Simulation summary

The reaction O-H* + HfCp2Me2 → O-Hf(C5H5)2Me* + CH4 (HfCp2Me2 = bis(cyclopentadienyl)dimethylhafnium) at a full inhibitor layer of (dimethylamino)trimethylsilane (bound by SiMe3(NMe2) + H* → SiC3H9* + C2H7N; 2.8 per nm²), less one molecule per cell, on amorphous SiO2 with 4.1 OH per nm² (1.45 nm² cell, gas at 10 Pa) was studied in transition-state theory on rev-vdW-DF2//r2SCAN+rVV10 (remark: not checked against measurements; one patch of a glass that a learned potential made; the slab has a lower form; with estimated vibrations), where its log10 of the net rate per site in s⁻¹, ignoring competing reactions (150 °C) equals -7.3, its log10 of the net rate per site in s⁻¹, ignoring competing reactions (250 °C) equals -6.4 and its log10 of the net rate per site in s⁻¹, ignoring competing reactions (350 °C) equals -5.7.